DFT results

formula, case, functional, remark, result
Si(111) whose top-layer Si atoms each carry one F, "etch step (*Si)3Si• + SF6(g) → (*Si)3SiF + SF5(g) (the dangling bond taking F from SF6), surface unit cell of 1.15 nm²", rev-vdW-DF2//r2SCAN+rVV10, not checked against measurements, "pre-reaction adsorption energy, negative for a bound state -0.16 eV; reaction energy from the separated reactants to the separated products -1.54 eV; ΔE from separated reactants to adsorbed products, prior to desorption -1.68 eV; reaction energy of the product desorption step 0.14 eV"
OH-covered amorphous SiO₂ (4.1 nm⁻²), "etch step (*O)3SiF + HF(g) → (*O)2SiF2 + *OH (HF breaking the Si-O back bond, with a neighbouring group of the surface as the proton's relay), one Si at the site coordinated before the step to F at 1.58 Å and O at 1.60, 1.61 and 1.63 Å, 1.45 nm² simulation cell", rev-vdW-DF2//r2SCAN+rVV10, "not checked against measurements; one patch of a glass that a learned potential made; one site of one small amorphous model; the reference surface relaxed to a lower form; the surface is metastable, as it has a lower form", "pre-reaction adsorption energy, negative for a bound state -0.53 eV; reaction energy from the separated reactants to the product -1.33 eV"